When an O atom (neighbours Ga at 1.93 Å (which has 4 O), Ga at 1.96 Å (4 O), Ga at 2.00 Å (5 O); 1.98 Å from the defect) at an O vacancy (charge +2; the missing O was bonded to 3 Ga; nearest metals Ga at 1.8 Å, Ga at 2.0 Å, Ga at 2.3 Å, Ga at 2.5 Å and Ga at 3.2 Å) in amorphous In-Ga-O with In:Ga = 1:5 is calculated with r2SCAN (remark: such values missed their lab check; a learned potential made the glass; includes a lasting rearrangement of the glass), the C_Q (e²qQ/h) of ¹⁷O is 4.85 MHz and the ηQ is 0.85. When Zn_Ti in anatase titanium dioxide (net spin moment: 2 μB for charge +2, 1 μB for charge +1) is calculated with r2SCAN (remark: the same atoms are lower as another defect; one charge would lose its carrier to a band; from an extrapolated curve; such values missed their lab check), the relaxation energy in charge state +2, from the equilibrium geometry of charge state +1 is 0.48 eV and the Huang-Rhys parameter for charge state +2, from the relaxed geometry of charge state +1 is 10.